Calculations on C40 VSi2 (P6222) (averaged over orientations, single crystal with fully diffuse surfaces) with r2SCAN + a Boltzmann size-effect model (remark: not checked against measurements; its bulk resistivity comes from a calculation that missed its lab check) yield a film resistivity ρ at t = 5 nm, T = 295 K of 77.0 micro-ohm cm, a film resistivity ρ at t = 10 nm, T = 295 K of 67.0 micro-ohm cm, a film resistivity ρ at t = 20 nm, T = 295 K of 62.0 micro-ohm cm and a film resistivity ρ at t = 50 nm, T = 295 K of 59.1 micro-ohm cm.